DFT results

- (20-1)-oriented InSb2S4F surface (C2/m), terminated by F over In, from the bulk band edges: DFT-HSE06 valence band maximum below the vacuum level 6.56 eV
- BaCuO2 (Cmcm), (010) surface, ending in O over Ba, from the bulk band edges: DFT-HSE06 valence band maximum below the vacuum level 3.73 eV
- (110)-oriented Rb2SnTe5 surface (I4/mcm), terminated by half a plane of Rb over Te, from the bulk band edges: DFT-HSE06 valence band maximum below the vacuum level 3.15 eV
- SrZrSe3 (Pnma), (101) surface, ending in Se over Sr, from the bulk band edges: r²SCAN+rVV10 valence band maximum below the vacuum level 5.30 eV
- (11-20)-oriented Ca4RuO6 surface (R-3c), terminated by Ca2O2 over Ca, from the bulk band edges: DFT-r2SCAN valence band maximum below the vacuum level 2.77 eV
- (011)-oriented ordered Ga0.25Al0.75N surface (Pm), terminated by Al2N2 over GaAlN2, from the bulk band edges: DFT-r2SCAN valence band maximum below the vacuum level 6.16 eV
- lutetium oxide (Lu2O3) (Ia-3), (110)-oriented surface, terminated by Lu4O6 over O, from the bulk band edges: DFT-HSE06 valence band maximum below the vacuum level 5.90 eV
- (110)-oriented ordered Mg0.25Hg0.25Cd0.5Se surface (I-42m), terminated by Cd2Se2 over MgHgSe2, from the bulk band edges: r²SCAN+rVV10 valence band maximum below the vacuum level 6.04 eV
- (10-1)-oriented Nb15MoO40F surface (C2), terminated by O over Nb (out of NbO), O, O (out of NbO), Nb (out of NbO), O, O (out of NbO), O, Nb (out of NbO), O, O (out of NbO), O and Nb, from the bulk band edges: DFT-HSE06 valence band maximum below the vacuum level 7.31 eV
- Mg2CdZnS4 (I-42m), (101) surface, ending in half a plane of S over Cd, from the bulk band edges: DFT-r2SCAN valence band maximum below the vacuum level 6.09 eV
- (001)-oriented Ba2CaO2F2 surface (I4/mmm), terminated by F over Ba, from the bulk band edges: DFT-r2SCAN valence band maximum below the vacuum level 3.75 eV
- Na2NiCrF7 (Imma), (011) surface, ending in F (out of 3 F) over F, from the bulk band edges: r²SCAN+U valence band maximum below the vacuum level 8.01 eV
- (001)-oriented CuP15 surface (P-1), terminated by P over 2 P, from the bulk band edges: r²SCAN+rVV10 valence band maximum below the vacuum level 5.35 eV
- La2Zn2O5 (Pnma), (001) surface, ending in 2 O over 2 O, O and Zn, from the bulk band edges: DFT-HSE06 valence band maximum below the vacuum level 5.18 eV
- (10-2)-oriented NbS2F2 surface (P-1), terminated by half a plane of S over half a plane of S and F, from the bulk band edges: r²SCAN+rVV10 valence band maximum below the vacuum level 5.74 eV
- BaCu2O3 (Cmmm), (101) surface, ending in BaCu2O3 over BaCu2O3, from the bulk band edges: DFT-r2SCAN valence band maximum below the vacuum level 4.05 eV
- (001)-oriented chalcostibite copper antimony disulfide surface, terminated by Sb over S, from the bulk band edges: r²SCAN+rVV10 valence band maximum below the vacuum level 4.52 eV; vs experimental value: CuSbS2 (Pnma): ionisation energy 4.98 eV (XPS)
- InAl3As4 (P-43m), (110) surface, ending in InAlAs2 over As, from the bulk band edges: DFT-HSE06 valence band maximum below the vacuum level 5.62 eV
- (121)-oriented Mg2SiSe4 surface (Pnma), terminated by Se over 2 Se, from the bulk band edges: DFT-HSE06 valence band maximum below the vacuum level 6.69 eV
- (110)-oriented Li4SeO5 surface (C2/c), terminated by Li over O, from the bulk band edges: DFT-HSE06 valence band maximum below the vacuum level 6.88 eV
- neodymium nitride (NdN) (Fm-3m), (210)-oriented surface, terminated by NdN over NdN, from the bulk band edges: DFT-r2SCAN (remark: 4f levels left out) valence band maximum below the vacuum level 3.11 eV
- (11-20)-oriented Co2Sn3Te3 surface (R-3), terminated by 2 Sn over 2 Te, from the bulk band edges: DFT-HSE06 valence band maximum below the vacuum level 4.92 eV
- cordierite (Mg2Al4Si5O18), (110)-oriented surface, terminated by half a plane of Al2Si2 over 4 O, from the bulk band edges: DFT-HSE06 valence band maximum below the vacuum level 8.32 eV
- (100)-oriented B-tantalum pentoxide surface (C2/c), terminated by O over Ta, from the bulk band edges: DFT-r2SCAN valence band maximum below the vacuum level 8.11 eV
- (101)-oriented Ti3Ni4Sb4 surface (I-42m), terminated by Ni over TiSb and Ni, from the bulk band edges: DFT-HSE06 valence band maximum below the vacuum level 4.64 eV
- (100)-oriented C6H8Ag2N4O6S surface (P-1), terminated by H over O (out of HO), H (out of HO) and O, from the bulk band edges: DFT-HSE06 valence band maximum below the vacuum level 6.43 eV
- (0001)-oriented WMo2Se2S4 surface (P3m1), terminated by Se over Mo, Se, S and Mo, from the bulk band edges: DFT-HSE06 valence band maximum below the vacuum level 5.52 eV
- (110)-oriented MgGa2SnN4 surface (I-42m), terminated by Ga2N2 over MgSnN2, from the bulk band edges: DFT-r2SCAN valence band maximum below the vacuum level 6.41 eV
- Cu2MgSiSe2S2 (Fmm2), (001) surface, ending in half a plane of Cu over 2 S, from the bulk band edges: DFT-HSE06 valence band maximum below the vacuum level 5.48 eV
- (001)-oriented AsSe2 surface (C2/m), terminated by Se over Se and As, from the bulk band edges: DFT-HSE06 valence band maximum below the vacuum level 5.35 eV
- (0001)-oriented Eu3As2S8 surface (R-3c), terminated by As over 3 S, from the bulk band edges: DFT-HSE06 valence band maximum below the vacuum level 5.92 eV
- (010)-oriented Sr3BiP surface (Pnma), terminated by half a plane of SrBi over Sr, from the bulk band edges: r²SCAN+rVV10 valence band maximum below the vacuum level 3.80 eV